[DFT-r2SCAN] La4Ge3S12 (#161), (10-10) face, Ge termination above LaS and, on the other side, S termination above Ge: averaged surface energy E_surf = 0.60 J/m2, energy of occupied surface states above the valence band maximum = 0.88 eV, offset of the empty surface band minimum below the bulk CBM = 0.54 eV, directionally averaged mean tensile surface stress f = 0.7 N/m